Computed values

tetragonal ScRh$_3$Al$_2$ (P4/mmm) by r²SCAN → EFG tensor eigenvalue V$_{zz}$ for Sc 0.49 ×10²¹ V/m², Sc-site field-gradient asymmetry parameter 0.00, abs(C$_Q$) for Sc 2.62 MHz, maximum scandium nuclear quadrupole resonance (NQR) frequency 0.562 MHz, EFG tensor eigenvalue V$_{zz}$ for Al -0.50 ×10²¹ V/m², Al-site field-gradient asymmetry parameter 0.00
Rb3Ac3ThSe8 (R-3m) by r²SCAN+rVV10 → EFG tensor eigenvalue V$_{zz}$ for Rb -3.12 ×10²¹ V/m², Rb-site field-gradient asymmetry parameter 0.04, abs(C$_Q$) for Rb 10.1 MHz, maximum rubidium nuclear quadrupole resonance (NQR) frequency 5.03 MHz, EFG tensor eigenvalue V$_{zz}$ for Ac 14.1 ×10²¹ V/m², Ac-site field-gradient asymmetry parameter 0.29
tetragonal Zn$_2$SnSiAs$_4$ (I$\bar{4}$2m) by r²SCAN → EFG tensor eigenvalue V$_{zz}$ for Si -0.39 ×10²¹ V/m², Si-site field-gradient asymmetry parameter 0.00, EFG tensor eigenvalue V$_{zz}$ for As -17.6 ×10²¹ V/m², As-site field-gradient asymmetry parameter 0.72, abs(C$_Q$) for As 132 MHz, maximum arsenic nuclear quadrupole resonance (NQR) frequency 71.7 MHz
cubic Sr$_3$SnN (Pm$\bar{3}$m) by r²SCAN+rVV10 → EFG tensor eigenvalue V$_{zz}$ for Sr -17.3 ×10²¹ V/m², Sr-site field-gradient asymmetry parameter 0.00, abs(C$_Q$) for Sr 128 MHz, maximum strontium nuclear quadrupole resonance (NQR) frequency 21.3 MHz, EFG tensor eigenvalue V$_{zz}$ for Sn 0.00 ×10²¹ V/m², EFG tensor eigenvalue V$_{zz}$ for N 0.00 ×10²¹ V/m²
rhombohedral SrCoNi$_2$ (R$\bar{3}$m) by r²SCAN → EFG tensor eigenvalue V$_{zz}$ for Sr -10.6 ×10²¹ V/m², Sr-site field-gradient asymmetry parameter 0.00, abs(C$_Q$) for Sr 77.9 MHz, maximum strontium nuclear quadrupole resonance (NQR) frequency 13.0 MHz, EFG tensor eigenvalue V$_{zz}$ for Co 4.43 ×10²¹ V/m², Co-site field-gradient asymmetry parameter 0.00
hexagonal Sc$_3$Ru$_3$Ge$_2$As (P$\bar{6}$2m) by r²SCAN → EFG tensor eigenvalue V$_{zz}$ for Sc -0.74 ×10²¹ V/m², Sc-site field-gradient asymmetry parameter 0.69, abs(C$_Q$) for Sc 3.92 MHz, maximum scandium nuclear quadrupole resonance (NQR) frequency 0.797 MHz, EFG tensor eigenvalue V$_{zz}$ for Ru 8.23 ×10²¹ V/m², Ru-site field-gradient asymmetry parameter 0.57
Cs2IrCl2F4 (I4/mmm, tetragonal) by r²SCAN+rVV10 → EFG tensor eigenvalue V$_{zz}$ for Cs 9.04 ×10²¹ V/m², Cs-site field-gradient asymmetry parameter 0.00, abs(C$_Q$) for Cs 0.749 MHz, maximum cesium nuclear quadrupole resonance (NQR) frequency 0.161 MHz, EFG tensor eigenvalue V$_{zz}$ for Cl 21.5 ×10²¹ V/m², Cl-site field-gradient asymmetry parameter 0.00
HfGeSe3 (Pnma) by r²SCAN+rVV10 → EFG tensor eigenvalue V$_{zz}$ for Hf -4.61 ×10²¹ V/m², Hf-site field-gradient asymmetry parameter 0.46, abs(C$_Q$) for Hf 376 MHz, maximum hafnium nuclear quadrupole resonance (NQR) frequency 78.8 MHz, EFG tensor eigenvalue V$_{zz}$ for Ge -4.85 ×10²¹ V/m², Ge-site field-gradient asymmetry parameter 0.39
Li4CdSn2S7 (Cc) by r²SCAN → EFG tensor eigenvalue V$_{zz}$ for Cd 1.75 ×10²¹ V/m², Cd-site field-gradient asymmetry parameter 0.18
Ba2ZrSe2S2 (I4/mmm) by r²SCAN+rVV10 → EFG tensor eigenvalue V$_{zz}$ for Ba -2.35 ×10²¹ V/m², Ba-site field-gradient asymmetry parameter 0.00, abs(C$_Q$) for Ba 13.4 MHz, maximum barium nuclear quadrupole resonance (NQR) frequency 6.70 MHz, EFG tensor eigenvalue V$_{zz}$ for Zr 2.29 ×10²¹ V/m², Zr-site field-gradient asymmetry parameter 0.00
orthorhombic BaZn$_2$(BO$_3$)$_2$ (P2$_1$2$_1$2$_1$) by r²SCAN → EFG tensor eigenvalue V$_{zz}$ for Ba 8.33 ×10²¹ V/m², Ba-site field-gradient asymmetry parameter 0.22, abs(C$_Q$) for Ba 47.5 MHz, maximum barium nuclear quadrupole resonance (NQR) frequency 24.0 MHz
YCu6O8Cl (Fm-3m) by r²SCAN → EFG tensor eigenvalue V$_{zz}$ for Cl 0.43 ×10²¹ V/m², Cl-site field-gradient asymmetry parameter 0.89, abs(C$_Q$) for Cl 0.845 MHz, maximum chlorine nuclear quadrupole resonance (NQR) frequency 0.474 MHz, EFG tensor eigenvalue V$_{zz}$ for O -12.4 ×10²¹ V/m², O-site field-gradient asymmetry parameter 0.26
hexagonal Ni$_6$ZnAl (P$\bar{6}$m2) by r²SCAN → EFG tensor eigenvalue V$_{zz}$ for Zn -0.02 ×10²¹ V/m², EFG tensor eigenvalue V$_{zz}$ for Al -0.13 ×10²¹ V/m², Al-site field-gradient asymmetry parameter 0.00, abs(C$_Q$) for Al 0.464 MHz, maximum aluminum nuclear quadrupole resonance (NQR) frequency 0.139 MHz
trigonal BiTiSbO$_6$ (P$\bar{3}$1c) by r²SCAN → EFG tensor eigenvalue V$_{zz}$ for O 6.41 ×10²¹ V/m², O-site field-gradient asymmetry parameter 0.88, abs(C$_Q$) for O 3.97 MHz, maximum oxygen nuclear quadrupole resonance (NQR) frequency 1.07 MHz
tetragonal Mg$_3$Rh$_2$ (I4/mmm) by r²SCAN → EFG tensor eigenvalue V$_{zz}$ for Rh 2.19 ×10²¹ V/m², Rh-site field-gradient asymmetry parameter 0.00
tetragonal YCu$_2$GaGe (P4/nmm) by r²SCAN → EFG tensor eigenvalue V$_{zz}$ for Y 3.73 ×10²¹ V/m², Y-site field-gradient asymmetry parameter 0.00, EFG tensor eigenvalue V$_{zz}$ for Ga -4.68 ×10²¹ V/m², Ga-site field-gradient asymmetry parameter 0.00, abs(C$_Q$) for Ga 19.4 MHz, maximum gallium nuclear quadrupole resonance (NQR) frequency 9.68 MHz
Li6HfTi2N6 (P-3) by r²SCAN → EFG tensor eigenvalue V$_{zz}$ for Li -0.088 ×10²¹ V/m², Li-site field-gradient asymmetry parameter 0.98, abs(C$_Q$) for Li 0.085 MHz, maximum lithium nuclear quadrupole resonance (NQR) frequency 0.049 MHz, EFG tensor eigenvalue V$_{zz}$ for Hf 5.87 ×10²¹ V/m², Hf-site field-gradient asymmetry parameter 0.00
VWSb (I4/mmm) by r²SCAN+rVV10 → EFG tensor eigenvalue V$_{zz}$ for Sb -13.9 ×10²¹ V/m², Sb-site field-gradient asymmetry parameter 0.00, abs(C$_Q$) for Sb 183 MHz, maximum antimony nuclear quadrupole resonance (NQR) frequency 54.8 MHz
triclinic C$_5$H$_{16}$CrN$_2$O$_4$ (P$\bar{1}$) by r²SCAN+rVV10 → EFG tensor eigenvalue V$_{zz}$ for Cr 0.62 ×10²¹ V/m², Cr-site field-gradient asymmetry parameter 0.59, abs(C$_Q$) for Cr 2.26 MHz, maximum chromium nuclear quadrupole resonance (NQR) frequency 1.19 MHz
orthorhombic NaPaPuS$_4$ (Imma) by r²SCAN+rVV10 → EFG tensor eigenvalue V$_{zz}$ for Na -0.122 ×10²¹ V/m², Na-site field-gradient asymmetry parameter 0.62, abs(C$_Q$) for Na 0.307 MHz, maximum sodium nuclear quadrupole resonance (NQR) frequency 0.163 MHz
TmFe2Si2 (I4/mmm) by r²SCAN → EFG tensor eigenvalue V$_{zz}$ for Fe -0.76 ×10²¹ V/m², Fe-site field-gradient asymmetry parameter 0.00, EFG tensor eigenvalue V$_{zz}$ for Si 1.17 ×10²¹ V/m², Si-site field-gradient asymmetry parameter 0.00
tetragonal BaAg$_3$Si (P4/nmm) by r²SCAN → EFG tensor eigenvalue V$_{zz}$ for Ba -0.79 ×10²¹ V/m², Ba-site field-gradient asymmetry parameter 0.00, abs(C$_Q$) for Ba 4.49 MHz, maximum barium nuclear quadrupole resonance (NQR) frequency 2.24 MHz, EFG tensor eigenvalue V$_{zz}$ for Si 2.18 ×10²¹ V/m², Si-site field-gradient asymmetry parameter 0.00
tetragonal HfZr$_2$Ni$_2$ (P4/mbm) by r²SCAN → EFG tensor eigenvalue V$_{zz}$ for Hf 13.5 ×10²¹ V/m², Hf-site field-gradient asymmetry parameter 0.00, abs(C$_Q$) for Hf 1098 MHz, maximum hafnium nuclear quadrupole resonance (NQR) frequency 235 MHz, EFG tensor eigenvalue V$_{zz}$ for Zr 2.98 ×10²¹ V/m², Zr-site field-gradient asymmetry parameter 0.43
monoclinic Rb$_2$(HF)(BF$_4$)F (Cm) by r²SCAN → EFG tensor eigenvalue V$_{zz}$ for Rb 3.54 ×10²¹ V/m², Rb-site field-gradient asymmetry parameter 0.60, abs(C$_Q$) for Rb 11.4 MHz, maximum rubidium nuclear quadrupole resonance (NQR) frequency 6.05 MHz, EFG tensor eigenvalue V$_{zz}$ for B 0.22 ×10²¹ V/m², B-site field-gradient asymmetry parameter 0.49
orthorhombic AgCuZrSe$_3$ (Cmcm) by r²SCAN → EFG tensor eigenvalue V$_{zz}$ for Zr 4.15 ×10²¹ V/m², Zr-site field-gradient asymmetry parameter 0.22, abs(C$_Q$) for Zr 17.7 MHz, maximum zirconium nuclear quadrupole resonance (NQR) frequency 5.25 MHz
rhombohedral LaAgPoS (R$\bar{3}$m) by r²SCAN+rVV10 → EFG tensor eigenvalue V$_{zz}$ for Po 10.6 ×10²¹ V/m², Po-site field-gradient asymmetry parameter 0.00, EFG tensor eigenvalue V$_{zz}$ for S -0.79 ×10²¹ V/m², S-site field-gradient asymmetry parameter 0.00, abs(C$_Q$) for S 1.32 MHz, maximum sulfur nuclear quadrupole resonance (NQR) frequency 0.659 MHz
rhombohedral In$_3$Ga$_8$Sn (R3m) by r²SCAN → EFG tensor eigenvalue V$_{zz}$ for Sn 1.15 ×10²¹ V/m², Sn-site field-gradient asymmetry parameter 0.00
cubic Ta$_6$SnSb (Pm$\bar{3}$) by r²SCAN → EFG tensor eigenvalue V$_{zz}$ for Ta -7.21 ×10²¹ V/m², Ta-site field-gradient asymmetry parameter 0.93, abs(C$_Q$) for Ta 552 MHz, maximum tantalum nuclear quadrupole resonance (NQR) frequency 107 MHz, EFG tensor eigenvalue V$_{zz}$ for Sn 0.00 ×10²¹ V/m², EFG tensor eigenvalue V$_{zz}$ for Sb 0.00 ×10²¹ V/m²
orthorhombic K$_5$InO$_4$ (Pmmn) by r²SCAN → EFG tensor eigenvalue V$_{zz}$ for In 4.80 ×10²¹ V/m², In-site field-gradient asymmetry parameter 0.34, abs(C$_Q$) for In 89.6 MHz, maximum indium nuclear quadrupole resonance (NQR) frequency 14.8 MHz
FrICl6 (R-3m, rhombohedral) by r²SCAN+rVV10 → EFG tensor eigenvalue V$_{zz}$ for Cl 25.2 ×10²¹ V/m², Cl-site field-gradient asymmetry parameter 0.10, abs(C$_Q$) for Cl 49.8 MHz, maximum chlorine nuclear quadrupole resonance (NQR) frequency 25.0 MHz
hexagonal La$_3$CuGeS$_7$ (P6$_3$) by r²SCAN → EFG tensor eigenvalue V$_{zz}$ for La -8.70 ×10²¹ V/m², La-site field-gradient asymmetry parameter 0.98, abs(C$_Q$) for La 43.4 MHz, maximum lanthanum nuclear quadrupole resonance (NQR) frequency 8.33 MHz, EFG tensor eigenvalue V$_{zz}$ for Cu 7.85 ×10²¹ V/m², Cu-site field-gradient asymmetry parameter 0.00
tetragonal Ti$_2$TaZnC (P4/mmm) by r²SCAN → EFG tensor eigenvalue V$_{zz}$ for Ti -12.1 ×10²¹ V/m², Ti-site field-gradient asymmetry parameter 0.24, abs(C$_Q$) for Ti 72.0 MHz, maximum titanium nuclear quadrupole resonance (NQR) frequency 15.3 MHz, EFG tensor eigenvalue V$_{zz}$ for Ta -66.2 ×10²¹ V/m², Ta-site field-gradient asymmetry parameter 0.00